r2SCAN on r2SCAN+rVV10 geometries run on unsupported 8-cation-layer (101) slab cleaved from ferroelectric o-Hf0.5Zr0.5O2 (Pca21), c as the polar axis, Hf layers alternating with Zr layers, 37 Å² surface cell with 2 H⁺ bound to the negative side and 2 OH⁻ to the positive side (remark: not checked against measurements; includes the effect of the field from its faces' net charge; it may have no barrier to the lower form; only metastable) finished: slab energy in excess of the bulk crystal and free H2O at 0 K, divided by the total area of both surfaces = 1.156 J/m^2, energy above the monoclinic bulk (space group P21/c), with H2O referenced to the free molecule at 0 K = 386.5 meV per cation, E_ads per charge pair put on the faces of the bare film by taking up H2O (negative if favourable) = -1.827 eV
LDA on r2SCAN+rVV10 geometries run on unsupported 8-cation-layer (011) slab cleaved from ferroelectric o-HfO2 (Pca21), polar axis ∥ c, double-sided NH3 adsorption at 1 per 37 Å² per face (remark: not checked against measurements; includes the effect of the field from its faces' net charge; it may have no barrier to the lower form; only metastable) finished: slab energy in excess of the bulk crystal and free NH3 at 0 K, divided by the total area of both surfaces = 1.276 J/m^2, energy above the monoclinic bulk (space group P21/c), with NH3 referenced to the free molecule at 0 K = 418.2 meV per cation
PBEsol on r2SCAN+rVV10 geometries run on freestanding (110)-oriented tetragonal ZrO2 (P42/nmc) thin film with a thickness of 3 cation layers, pristine surface, indexed using lattice parameters 3.6, 3.6 and 5.2 Å (remark: not checked against measurements; the film left that phase as it relaxed, and what it became depends on the search) finished: slab energy in excess of the bulk crystal divided by the total area of both surfaces = 1.311 J/m^2, energy measured from that of the bulk P21/c monoclinic structure = 800.2 meV per cation, unsigned vacuum potential jump ΔV_vac between opposite faces = 0.02 eV
r2SCAN+rVV10 run on a free-standing (0001) film of 6 cation layers cut from wurtzite (P63mc) AlN, 2×2 cell, with 2 × (Cl⁻ added on the positive face and H⁺ added on the negative face) per 33 Å² cell (remark: not checked against measurements; includes the effect of the field from its faces' net charge) finished: slab energy in excess of the bulk crystal and free HCl at 0 K, divided by the total area of both surfaces = 1.032 J/m^2, energy relative to bulk wurtzite (P63mc) and isolated HCl at 0 K = 179.0 meV per cation, E_ads per charge pair put on the faces of the bare film by taking up HCl (negative if favourable) = -6.178 eV
r2SCAN on r2SCAN+rVV10 geometries run on a free-standing (10-10) film of 2 cation layers cut from wurtzite (P63mc) GaN, bare (remark: not checked against measurements; the film left that phase as it relaxed, and what it became depends on the search) finished: slab energy in excess of the bulk crystal divided by the total area of both surfaces = 1.652 J/m^2, formation energy E_f with respect to bulk wurtzite (P63mc) = 851.8 meV per cation, unsigned vacuum potential jump ΔV_vac between opposite faces = 0.00 eV